[LAK on r2SCAN geometries] a-InGaZnO (In:Ga:Zn = 1:1:2), O atom (bonded to 1 In, 1 Ga and 2 Zn at 1.95 to 2.48 Å), no defects, quench #6 (remark: such values missed their lab check; a learned potential made the glass): quadrupole coupling C_Q of ¹⁷O = -3.87 MHz